Task: estimate the GGA-PBE result for rhombohedral Cd2Zn3S4Se(11-20) surface [R3m] (slab thickness = 6.0 Å).
Answer: surface energy per unit area 0.34 J/m^2